DFT results

We ran DFT-LDA on Ga₃AlBi₃N (Pmm2, #25) (remark: doubtful: it includes the strain energy of another functional's geometry) and found that its formation energy is -0.05 eV per atom.
When SrCaBi$_{2}$B$_{2}$S$_{8}$ (#8) is calculated with DFT (PBEsol), the formation energy is -0.90 eV per atom.
We ran rVV10 on MgGe$_{2}$HgTe$_{4}$ (#10) (remark: doubtful: it includes the strain energy of another functional's geometry) and found that its formation energy is -0.19 eV per atom.
We ran optB86b-vdW on Ru$_{2}$Ni (#139) and found that its formation energy is 0.13 eV per atom.